HSE06+D3(BJ) run on 1T-HfSe2 (P-3m1), +2.4% [1-100]/[11-20] shear strain finished: calculated energy band gap = 1.04 eV [measured: unstrained HfSe2 (CdI2 type, P-3m1): band gap 1.13 eV (indirect, optical absorption)]
HSE run on rhombohedral ordered Ge0.5Si5.5C (R3m) finished: calculated energy band gap = 0.00 eV
HSE run on orthorhombic BaSeBr (Immm), using the BaSBr cell parameters finished: calculated energy band gap = 2.70 eV
HSE run on rhombohedral ordered ZnS0.4Se0.4Te0.2 (R3m), (10-10) plane strained biaxially by +3%, remaining dimensions unchanged finished: calculated energy band gap = 0.90 eV
HSE run on HfTiMoNi (F-43m) finished: calculated energy band gap = 0.00 eV
HISS run on B33 HfPt (Cmcm) finished: calculated energy band gap = 0.00 eV
HISS+SOC run on hexagonal molybdenum phosphide Mo2P3 (P-6m2) finished: calculated energy band gap = 0.00 eV
HSE run on tetragonal ordered Ga0.2Al0.8N (I-4) finished: calculated energy band gap = 4.62 eV
r²SCAN run on ScSe (P63/mmc) finished: calculated energy band gap = 0.00 eV
r²SCAN run on tetragonal yttrium scandium vanadium oxide YScV2O8 (I-4), (001)-plane biaxial strain: -1.5% finished: calculated energy band gap = 2.88 eV
HSE run on tetragonal potassium indium chloride K3In2Cl5 (I4/mmm) finished: calculated energy band gap = 2.65 eV
evGW0@r²SCAN run on monoclinic ordered InP0.5As0.5 (P21/m) finished: calculated energy band gap = 0.68 eV
r²SCAN run on Hg2GeSiSb4 (I-4) finished: calculated energy band gap = 0.00 eV
optB88-vdW run on monoclinic MgZn2STeSe (C2) finished: calculated energy band gap = 1.39 eV
HSEsol+SOC run on purple plague (AuAl2) (Fm-3m), (111)-plane biaxial strain: -1% finished: calculated energy band gap = 0.00 eV [measured: unstrained AuAl2 (Fm-3m): band gap 0 eV (a metal, no gap)]
r²SCAN run on Cd2ThS4 (Cmmm) finished: calculated energy band gap = 0.60 eV